Simulation summary

compound & symmetry & system & functional & remark & result \\
\hline
gas-phase dissociative ionization e⁻ + InMe(SiMe3) → InMe⁺ + SiMe3 + 2 e⁻ & - & - & CCSD(T)//ωB97X-D3(BJ) & not checked against measurements & thermodynamic energy threshold E$_{thr}$ at 0 K 8.46 eV \\
coherently strained V film on bare cubic TaN(100) & - & 2 atomic layers & r2SCAN+rVV10 & a soft, vacancy-free slab, unlike the real crystal; the slab's layers can slide, which moves energies by 0.2 eV & work function 3.77 eV; shortest bond from the contact layer to a substrate N atom 2.05 angstrom; Bader charge q per atom, first atomic layer 0.27 e; layer-resolved Hirshfeld spin moment per atom of the top layer, absolute value 1.09 μ_B; top-layer ε$_{d}$ relative to E$_{F}$ 0.73 eV \\
interstitial O$_{2}$ molecule in amorphous In-Ga-Zn oxide (In:Ga:Zn = 3:1:2) & - & site bordering a void, geometry at charge 0: spin-triplet O$_{2}$, both O atoms without metal bonds & r²SCAN & a learned potential made the glass; not checked against measurements, and a related check on crystals missed; one site in one model; in a larger cell the conduction band may take its electrons; includes a lasting rearrangement of the glass & (2−/0) CTL below the CBM 0.51 eV \\
hexagonal SiC (4H, P6₃mc) with 1.0×10²¹ B atoms/cm³ occupying 2.08% of the C positions & - & neutral impurity under periodic boundary conditions, cubic-like (k) site surrounded by 4 Si, site-symmetry group 3m, cell held at the undoped r2SCAN lattice, without spin-orbit coupling & LAK on r2SCAN geometries & not checked against measurements; another form is close in energy, and other methods may prefer it; one dopant per cell can't show mixed charge states & number of valence-band holes per acceptor 1 \\
gas-phase reaction CH2NCCH → CH2N + CHC & - & - & r2SCAN-D4//PBE0-D3(BJ) & not checked against measurements & 298 K enthalpy of reaction 437.9 kJ/mol \\
the gas-phase dissociative electron attachment e⁻ + CF3CH2I → CF3⁻ + CH2I & - & parent molecule: 1,1,1-trifluoro-2-iodoethane & CCSD(T)//ωB97X-D3(BJ) & not checked against measurements & thermodynamic energy threshold E$_{thr}$ at 0 K 2.36 eV \\
tantalum (Ta) & P4$_{2}$/mnm & Si impurity & optB86b-vdW on r2SCAN geometries & the same calculation in r2SCAN missed its lab check & Q$_{int}$ (equilibrium, from the most stable site) 3.60 eV \\
a vacancy of O at the 180° domain wall on (11-20) in R3c LiNbO3 & - & the Y wall, charge +2, defect at (0.625, 0.875, 0.25) of the non-polar parent's rhombohedral cell, one defect per 82 Å² of wall & LDA on r2SCAN+rVV10 geometries & not checked against measurements; uncorrected for its images' field, which can attract the wall & energy of attraction between the defect and the domain wall (negative if they repel) 0.156 eV; absolute difference in defect energy between the two domains 0.017 eV \\
a-In–Ga–Zn–O with cation ratio In:Ga:Zn = 2:1:2 & - & O atom (bonded to 2 In and 2 Zn; 3.03 Å from the defect) at an O vacancy holding one H (charge -1; as H on metal; the missing O was bonded to 1 In, 1 Ga and 2 Zn; nearest metals Ga at 1.5 Å, In at 1.9 Å, Zn at 2.2 Å, In at 3.0 Å and In at 3.6 Å) & LAK on r2SCAN geometries & such values missed their lab check; a learned potential made the glass; metals trap two of the electrons, and in HSE06 such forms are almost never as stable as charge +1 & ¹⁷O C_Q -2.23 MHz \\
magnesium oxide (MgO) & - & point defect V$_{Mg}$, charge +1, spin 3/2, about C2v symmetry, nucleus: O with 5 Mg at 2.12 to 2.23 Å, 2.97 Å from the atom with the most spin & HSE06 & HSE06, which gave the structure, may spread the hole too far & PAW-sphere p spin population of the atom 0.588 electrons \\
Si$_{3}$Ge (space group P-4m2) in which In replaces 6.25% of the Ge atoms (7.5×10²⁰ cm⁻³) & - & ordered alloy, periodically repeated neutral dopants, lattice constants fixed at the undoped r2SCAN values, no SOC & HSE06 on r2SCAN geometries & this method missed its lab check & c-axis optical mass m*$_{opt}$ (undoped host, rigid bands, same hole concentration) 0.347 m₀; rigid-band in-plane (⊥ c) optical effective mass of the undoped host at the same hole density 0.349 m₀ \\
copper (Cu) & Fm-3m & interstitial O paired with Si substituting for Cu, supercell, N$_{sites}$ = 108 & r²SCAN & not checked against measurements & E$_{bind}$ for the most energetically favourable geometry found (positive if bound) 0.644 eV \\
clean Si(001)-(2×1) under +1.5% biaxial strain & - & reaction N (adatom) + Si (top layer) → N (top layer) + Si (adatom) (incorporation of an adatom), lateral cell area of 2.44 nm² & r2SCAN+rVV10 & not checked against measurements; a bare dimer is flat rather than buckled in some state; on this stretched face a flat dimer may be lower & E$_{inc}$ (negative = favorable) -0.10 eV \\
amorphous InGaZnO$_{4}$ & - & In atom (bonded to 5 O; to 4 O without the defect; 3.68 Å from the defect) at interstitial H (charge -1; as H on metal; nearest metals Ga at 1.8 Å, In at 1.9 Å, Ga at 2.7 Å, Zn at 3.0 Å and In at 3.1 Å) & LAK on r2SCAN geometries & such values missed their lab check, which had only other elements; a learned potential made the glass; usually not the lowest form at this charge & ¹¹⁵In NMR quadrupolar coupling parameter C_Q -183 MHz \\
gas-phase reaction MoH6 → MoH5 + H & - & - & r2SCAN-D4//PBE0-D3(BJ) & not checked against measurements & bond dissociation enthalpy at 298 K 253.8 kJ/mol \\
CaNiGeH & P4/nmm & r2SCAN-optimized geometry & PBEsol & - & product of bulk resistivity and electron mean free path for current along a, with constant mean free path 10.6 ×10⁻¹⁶ Ω m²; ρλ along the c axis at constant λ 120 ×10⁻¹⁶ Ω m²; resistivity-mean free path product ρλ in the constant-λ approximation (from the orientationally averaged conductivity) 15.2 ×10⁻¹⁶ Ω m² \\
bare Co(0001) slab & - & reaction Ru(EtCp)2 → C14H17Ru* + H* (by C-H scission; Ru(EtCp)2 = bis(ethylcyclopentadienyl)ruthenium) at a full inhibitor layer of ethanol (bound by EtOH → C2H5O* + ½ H2; 5.4 per nm²), slab cell with a surface area of 1.47 nm² & optB88-vdW//r2SCAN+rVV10 & not checked against measurements; a product has no bond to the surface, and might desorb; the inhibitors move aside, over an unknown barrier & ΔE$_{rxn}$ (separated reactants → adsorbed products) 1.34 eV \\
ditantalum silicide (Ta$_{2}$Si) & I4/mcm & point defect V$_{Si}$ & r2SCAN + dilute-defect thermodynamics with r2SCAN vibrations & this method missed its lab check on diffusion in compounds & log10 c$_{eq}$ (per lattice site) at 400 °C, stoichiometric composition -18.9; log10 c$_{eq}$ (per lattice site) at 400 °C, Si-rich by 0.2 at.% -29.7; log10 c$_{eq}$ (per lattice site) at 400 °C, Ta-rich by 0.2 at.% -4.0 \\
beta-silicon nitride & - & point defect Fe$_{Si}$, charge 0, spin 2, about Cs symmetry, nucleus: Si with 4 N at 1.73 Å, 3.05 Å from the atom with the most spin & DD-PBE0 on HSE06 geometries & the ground state is unsure; the isotropic part lacks core polarization & A$_{iso}$(²⁹Si) -3.52 MHz; anisotropic HF interaction constant b for ²⁹Si (defined by A∥ = a + 2b) -0.59 MHz \\
decomposition of adsorbed CCC to adsorbed C2 and adsorbed atomic carbon on the Mo(321) surface & - & - & harmonic transition-state theory on RPBE//rev-vdW-DF2 & - & log10 k$_{fwd}$ (s⁻¹) at 200 °C 8.7; log10 k$_{fwd}$ (s⁻¹) at 300 °C 9.5; log10 k$_{fwd}$ (s⁻¹) at 400 °C 10.1; log10 of the reverse rate coefficient in s⁻¹ per surface site at 300 °C, for unit coverages of the reacting species 4.6 \\
an isolated pair of neutral K and Mn atoms & - & lowest electronic state found, classical scattering by the repulsive part of the potential, by centre-of-mass energy & scalar-relativistic PBE0 & not checked against measurements & elastic momentum-transfer cross section Q$_{m}$ at 100 eV 3.18 Å²; elastic momentum-transfer cross section Q$_{m}$ at 300 eV 1.83 Å²; elastic momentum-transfer cross section Q$_{m}$ at 1000 eV 0.960 Å²; elastic momentum-transfer cross section Q$_{m}$ at 3000 eV 0.453 Å² \\
gas-phase dissociative ionization e⁻ + InH(OiPr) → InH + OiPr⁺ (rearranged) + 2 e⁻ & - & - & r2SCAN-D4//ωB97X-D3(BJ) & not checked against measurements & thermodynamic energy threshold E$_{thr}$ at 0 K 7.67 eV \\
amorphous In-Zn oxide (In:Zn = 1:3) & - & Zn atom (bonded to 5 O at 1.96 to 2.34 Å), defect-free, quenched sample 4 & LAK on r2SCAN geometries & such values missed their lab check; a learned potential made the glass & ⁶⁷Zn quadrupolar coupling constant C_Q -14.4 MHz \\
Si(110) covered with hydrogen except at the reacting site & - & band of the P-H stretch of PH2 bonded to Si (2 modes per cell) at the reacting site after the step PH3(g) → PH2* + H* (at two bonded surface atoms (bare Si and bare Si)), A$_{cell}$ = 1.3 nm² & PBEsol & not checked against measurements; the product may have lower forms & integrated IR absorption intensity per cell, polarised along the surface normal 0.6 km/mol \\